formula  space group  functional  near-Fermi-level density of states (DOS, window half-width ≈ 0.4 eV) [states/eV per atom]  spin polarization P close to the Fermi level [%]  max. atomic spin moment ms [Bohr magnetons]
titanium cobalt selenide (TiCo₂Se₃)  P2₁/m  GAM  0.723  -74.64  1.743